First-principles data

compound; case; functional; remark; F_restoring on H2O at t = 140.8 fs [eV/Å]; F_restoring on H2O at t = 169.3 fs [eV/Å]; F_restoring on H2O at t = 197.8 fs [eV/Å]
initially bare amorphous InGaZnO4, then modified (added HCl: 6.0 per nm²); recoil ejection of H2O from the surface, kick along the outward normal to the group H2O as a whole, which has 1 O-Ga bond to the surface and whose O lies 1.87 Å below the highest atom, 1.16 nm² cell at 0 K, one trajectory after a recoil of 2.936 eV; r²SCAN molecular dynamics; "may be off, as the trajectory didn't conserve energy well; a learned potential made the glass"; -0.09; 0.01; -0.02